ordered AlP0.4As0.6 (I-4m2), -2% uniaxial strain parallel to [100]
functional: DFT (PBEsol)
remark: without LO-TO splitting
top zone-centre optical mode: 452 cm-1